{"formula": "Mo(110) surface reaction step Al(CH3)2(s) + MoOCl3(s) → Al(CH3)2Cl(s) + MoOCl2(s), with (s) denoting an adsorbed surface species", "xc": "rev-vdW-DF2", "remark": "this method missed its lab check; further bonds break past the saddle", "transition-state energy relative to the separately adsorbed reactants [eV]": 0.13}
{"formula": "step HI* + O* → OH* + I* on the (0001) facet of Ru", "xc": "optB88-vdW//rev-vdW-DF2", "remark": "the same calculation in rev-vdW-DF2 missed its lab check", "transition-state energy relative to the separately adsorbed reactants [eV]": 0.02}